1. tetragonal RhMo4V5 (101) (P4/mmm, #123), t_film = 5.9 Å: PET-OMAD-S (machine-learned potential) surface energy γ 3.15 J/m2
2. monoclinic Au2Pd3Cr (P2/m, #10), Ag_Pd (next to 6 Au, 2 Cr and 4 Pd), site fraction 1/12: vdW-DF2 density of states within about 0.4 eV of the Fermi energy 0.771 states/eV per atom, total spin moment per cell 0.000 μ_B, largest local spin magnetic moment μ_spin 3.229 μ_B
3. trigonal Pt2RhMg3 (P-3m1, #164), V_Pt^0 (site 2 of 3), 48-atom supercell, referenced to the pure elements: rev-vdW-DF2 (remark: doubtful: it includes the strain energy of another functional's geometry) E_form 1.65 eV
4. Nb6CN2, slab model of the (10-10) surface, slab thickness of about 9 Å, indexed in the ordered cell, Nb atoms nearest the surface replaced with Ti: DFT-HSE06 theoretical Eg 0.00 eV
5. monoclinic BiYO4 (001) (P2/c, #13), t_film = 5.4 Å: DFT (LDA) (remark: doubtful: it includes the strain energy of another functional's geometry) surface energy γ 1.36 J/m2
6. BaCu2Si (Pmmn): vdW-DF-cx (remark: doubtful: it includes the strain energy of another functional's geometry) E_form -0.26 eV/atom
7. Cs2VOF5 (I4mm), (100) surface, 6.2 Å film: DFT-PBEsol E_vac − E_VBM 7.55 eV
8. TeAsCl (P63mc): PET-OMat-S+D3(BJ) (machine-learned potential) G_Hill 17.59 GPa, aggregate Young's modulus Y (VRH) 43.65 GPa, elastic stiffness c11 67.55 GPa, elastic stiffness c12 21.38 GPa, elastic stiffness c13 13.31 GPa, elastic stiffness c33 36.15 GPa
9. cubic VF3 (Pm-3m, #221), v_V^0, 32 atoms/cell: r²SCAN+D3(BJ) density of states within about 0.4 eV of the Fermi energy 0.313 states/eV per atom, spin polarisation near the Fermi level 100 %, total spin moment per cell 11 μ_B, largest local spin magnetic moment μ_spin 1.735 μ_B
10. HfNbTi3C5 (R3m), neutral H interstitial, 40-atom cell, from the pure elements: r²SCAN+rVV10 E_form 0.85 eV
11. hexagonal Cs3PoSe (P-6, #174), V_Po^0 (site 2 of 2), 30-atom supercell, referenced to the pure elements: DFT-PBEsol (remark: doubtful) E_form 2.23 eV
12. monoclinic Ga8N2As3PSb2 (C2, #5): DFT-HSE06 average volume per atom 20.1 A^3/atom
13. Zr3Ge2SiN8 (Imm2), Nb substituting for Zr (6-fold site), 1 in 6: DFT-PBEsol total spin moment per cell 0.959 μ_B, largest local spin magnetic moment μ_spin 0.199 μ_B
14. trigonal MnTlSbI6 (P312, #149), H_i^0, 27 atoms/cell: optB88-vdW theoretical maximum gap around the Fermi energy 1.489 eV, theoretical energy of the lowest unoccupied state relative to the highest occupied state 1.489 eV
15. monoclinic Ga2S3, Ta_Ga (site 2 of 2), site fraction 1/12: PET-OMat-S (machine-learned potential) substitutional energy 1.35 eV
16. monoclinic AlGa2In2N5 (100) (C2, #5), t_film = 3.7 Å: MS1 E_vac − E_VBM 5.21 eV
17. Sc2CoGa (P4/mmm): DFT-PBEsol density of states within about 0.4 eV of the Fermi energy 0.553 states/eV per atom, spin polarisation near the Fermi level 6.62 %, largest local spin magnetic moment μ_spin 0.724 μ_B
18. beta-GaAgO2 (010), t_film = 7.1 Å: DFT-HSE06 E_vac − E_VBM 6.83 eV
19. tetragonal FeMo4Ta5 (P4/mmm, #123), Ta_Fe^0, 40-atom supercell, referenced to the pure elements: SevenNet-0 (machine-learned potential) E_form 0.75 eV
20. tetragonal SnLa5Te4 (I4/m, #87): DFT-HSE06 density of states within about 0.4 eV of the Fermi energy 0.441 states/eV per atom
21. BaNi2Ga2 (I4/mmm): DFT-r2SCAN a 4.169 Å, cell parameter along the c axis 11.19 Å
22. hexagonal CuY2As2 (11-20) (P63/mmc, #194), t_film = 8.1 Å: DFT-PBEsol density of states within about 0.2 eV of the Fermi energy 0.569 states/eV per atom
23. cubic ZnAu2Mn (110) (Fm-3m, #225), t_film = 4.4 Å: r²SCAN+rVV10 (remark: doubtful) spin polarisation near the Fermi level -22.59 %
24. MoSSe, P_Se in a sheet, site fraction 1/12: DFT-r2SCAN a 3.253 Å, lattice constant b 5.634 Å, thickness d from the bottommost to the topmost atom 3.385 Å, average distance from the dopant site to its 3 nearest neighbors 2.377 Å, ΔA_atom/A_atom 0.254 %